DFT results

According to r2SCAN, the YHf2N3(112) surface [I4/mmm] has a surface energy of 1.74 J/m².
At the r2SCAN level, the (0001) face of HoGa2 (holmium digallide) [P6/mmm] shows a surface energy of 1.64 J/m².